DFT results

compound & symmetry & case & method & result \\
\hline
S8TaVW2 & P3m1 & - & rVV10 & electronic DOS in a window of about ±0.4 eV centered on the Fermi energy 0.291 states/eV per atom; spin polarization near the Fermi level -18.08 %; largest atomic spin magnetic moment 0.800 μ_B \\
F6NbRb2 & P-3m1 & - & r2SCAN+SOC & electronic DOS in a window of about ±0.4 eV centered on the Fermi energy 0.865 states/eV per atom \\
Rh3V & Pm-3m & Sb_Rh center, 1 of 24 replaced & DFT-PBEsol & electronic DOS in a window of about ±0.4 eV centered on the Fermi energy 0.822 states/eV per atom \\
Pd7SnSb2 & Fmmm & - & DFT-r2SCAN & electronic DOS in a window of about ±0.4 eV centered on the Fermi energy 0.351 states/eV per atom \\
MgY4AuZn2 & R-3m & neutral Y-on-Mg antisite, 32-atom cell & DFT-PBEsol & electronic DOS in a window of about ±0.4 eV centered on the Fermi energy 0.904 states/eV per atom \\
PtRu4 & P63/mmc & - & DFT-PBEsol & electronic DOS in a window of about ±0.4 eV centered on the Fermi energy 0.926 states/eV per atom; isotropic shear modulus μ (Hill approximation) 163.0 GPa; Hill Young's modulus EH 420.1 GPa; single-crystal elastic constant C11 576.6 GPa; single-crystal elastic constant C12 221.7 GPa; single-crystal elastic constant C13 195.7 GPa \\
BaCaMgZn & F-43m & neutral C_i center, 32-atom simulation cell & HISS & electronic DOS in a window of about ±0.4 eV centered on the Fermi energy 0.691 states/eV per atom \\
CGaHf2 & R3m & neutral V_Hf center (site 2 of 2), 28-atom simulation cell & DFT-PBEsol & electronic DOS in a window of about ±0.4 eV centered on the Fermi energy 0.450 states/eV per atom \\